Within r²SCAN+rVV10, K$_{5}$NpS$_{6}$ (C2/m) is found to have a V/N of 28.4 Å³/atom.
Ba3Pd9SbP2 (P-3m1) was studied in DFT (r2SCAN), where its V/N equals 22.0 Å³/atom.
Within DFT (r2SCAN), ScHfCoCu (F$\bar{4}$3m) is found to have a V/N of 16.2 Å³/atom.
Within DFT (r2SCAN), BaSrYNbO$_{6}$ (F$\bar{4}$3m) is found to have a V/N of 14.8 Å³/atom.